[the study of adsorption in HSE06 (starting from r2SCAN's structures)] tetragonal LaIr2B2C (space group #139), (112)-oriented surface: adsorption energy of H by HSE06 = -1.10 eV, adsorption energy of S by HSE06 = -2.483 eV, adsorption energy of H less that of S by HSE06 = 1.38 eV
[the study of adsorption in HSE06 (starting from r2SCAN's structures)] tetragonal CuThSe (space group #129), (001)-oriented surface: adsorption energy of H by HSE06 = -0.47 eV
[the study of adsorption in HSE06 (starting from r2SCAN's structures)] tetragonal Co5Si2B (space group #140), (001)-oriented surface: adsorption energy of H by HSE06 = -0.35 eV, adsorption energy of CO by HSE06 = -1.41 eV, adsorption energy of H less that of CO by HSE06 = 1.06 eV
[the study of adsorption in HSE06 (starting from r2SCAN's structures)] rhombohedral Ti3ON (space group #161), (11-23)-oriented surface (remark: on one of two sides that nearly tie): adsorption energy of H by HSE06 = -1.12 eV